First-principles data

| crystal | space group | method | net magnetization [μB/atom] |
|---|---|---|---|
| Ga4SnO8 | C2/m | r2SCAN | 0.0 |